First-principles data

sapphire (aluminum(III) oxide), C–H defect pair (C_Al–H_i), charge +2, C1 symmetry, local vibrational mode: the highest of 6, mainly a stretch of O-H | RPBE at r²SCAN's lattice (remark: may depend on the cell's size and k-points; rough, as the stretch pulls hard on its neighbours) | harmonic frequency: 2730 1/cm
otherwise H-terminated Si(110), gain peak (mostly the antisymmetric stretch of H bonded to two Si) in the infrared difference spectrum (after less before, reacting groups only, field normal to the surface, 20 cm-1 line width) of the step SiH2Cl* → SiH* + HCl(g) (at two bonded surface atoms (Ge-SiH2Cl and Ge-H)), computational cell 1.3 nm² in area | r²SCAN+rVV10 (remark: the product may have lower forms) | harmonic vibrational frequency: 1597 1/cm
bare α-quartz SiO2(0001), closed by siloxane bridges, band of the antisymmetric Si-N stretch of N bonded to two C and two Si (mixed with the skeletal bend at Si bonded to N and three O; motion of the slab's own bonds; one mode per cell) at the reacting site after the step Hf(NEtMe)4 → Hf(NEtMe)3* + NEtMe*, 1.4 nm² cell | r²SCAN+rVV10 (remark: such values missed their lab check in r2SCAN+rVV10; the product may have lower forms; less sure, as it couples to atoms that were held) | harmonic vibrational frequency: 723 1/cm | ν̃_harm with H replaced by ²H: 680 1/cm
bare Ru(0001), band of the in-plane vibration of H bonded to three Ru (the lower in wavenumber of 2 such; one mode per cell) at the reacting site before the step NMe2* + H* → HNMe2 (earlier: HNMe2 dissociates at a bond to H), 1.0 nm² cell | GGA-PBEsol (remark: such values missed their lab check in r2SCAN+rVV10) | harmonic vibrational frequency: 815 1/cm
4H-carborundum, B–F defect pair (B_C–F_C), 4H polytype, charge +2, Cs symmetry, local vibrational mode: the highest of 2, mainly a stretch of Si-B | RPBE at r²SCAN's lattice (remark: may lie within the host's longitudinal optical band) | harmonic frequency: 980 1/cm
gaseous NOI⁻, doublet, in loosely held pieces, anion of: iodooxonitrogen | ωB97X-D3(BJ) | harmonic frequency 1 of 3 (lowest to highest): 60 1/cm | harmonic frequency 2 of 3 (lowest to highest): 145 1/cm | harmonic frequency 3 of 3 (lowest to highest): 1974 1/cm
β-Si3N4(0001) covered with NH2 (6.0 nm⁻²) and NH (6.0 nm⁻²), band of the antisymmetric C-H stretch of CH3 bonded to N (2 modes per cell) at the reacting site after the step N-H* + SiMe3(NMe2) → N-SiMe2(NMe2)* + CH4, computational cell 1.5 nm² in area | GGA-PBEsol (remark: such values missed their lab check in r2SCAN+rVV10; the product may have lower forms) | intensity-weighted mean harmonic frequency: 3022 1/cm
monoclinic hafnium(IV) oxide, W–H defect pair (W_Hf–H_i), charge -1, C1 symmetry, local vibrational mode: the highest of 2, mainly a stretch of W-H | RPBE at r²SCAN's lattice | harmonic frequency: 2092 1/cm
pristine Cu(111), band of the antisymmetric C-H stretch of CH3 bonded to C (mixed with the antisymmetric C-H stretch of CH2 bonded to C and S; the lower in wavenumber of 2 such; one mode per cell) at the reacting site after the step EtSH → SEt* + H* (EtSH dissociates at a bond to H), computational cell 0.9 nm² in area | r²SCAN+rVV10 (remark: such values missed their lab check in r2SCAN+rVV10; the product may have lower forms) | harmonic vibrational frequency: 3056 1/cm | 0→1 transition wavenumber (Morse oscillator estimate): 2927 1/cm | ν̃_harm with H replaced by ²H: 2260 1/cm